Simulation summary

crystal	case	theory	remark	shortest Ni-N distance across the interface [Å]	shortest Ni-Ta distance across the interface [Å]	shortest Si-N distance across the interface [Å]	shortest Si-Ta distance across the interface [Å]
coincidence interface of Pnma NiSi(010) with Ta-terminated WC-type TaN(0001)	5:19 supercell match, relative rotation 7.4°, with the strain (3.5% and -3%) applied to TaN	DFT-r2SCAN	an idealized interface; the partner is strained, as a thick film wouldn't be; a lower structure may exist	3.49	2.49	3.63	2.53